DFT results

Task: estimate the GGA-PBEsol result for AgBi₂ (space group I4/mmm).
Answer: average volume per atom 25.8 Å^3/atom